DFT results

Compound & Space group & Theory & Remark & Mixing energy relative to Cs$_{2}$KRbTe$_{6}$ and Cs$_{2}$KRbSe$_{6}$ in the Cm structure [meV atom⁻¹] \\
\hline
RbKCs$_{2}$Te$_{4}$Se$_{2}$ & Cm & r2SCANh & doubtful: it includes the strain energy of another functional's geometry & 50.23 \\